Simulation summary

Q: What does r2SCAN meta-GGA give for NaNbO<sub>6</sub>W (space group P1, #1)?
A: The formation energy is -2.55 eV/atom.

Task: estimate the r2SCAN meta-GGA result for AgScP2S6 (space group P-31c).
Answer: electronic permittivity 6.08

Q: What does DD-RSH-CAM give for DyNaO<sub>6</sub>Ti<sub>2</sub> (space group Pmc2<sub>1</sub>, #26) (remark: 4f levels left out)?
A: The theoretical excess of the least direct gap over the band gap by DD-RSH-CAM is 0.06 eV.

Task: estimate the r2SCAN meta-GGA result for cubic K2LiAlF6 (space group Fm-3m).
Answer: electronic permittivity 2.03, lowest optical vibration 125 cm⁻¹, highest vibration at Γ, with the longitudinal shift 653 cm⁻¹ and polar coupling factor 1/ε∞ − 1/ε0 0.348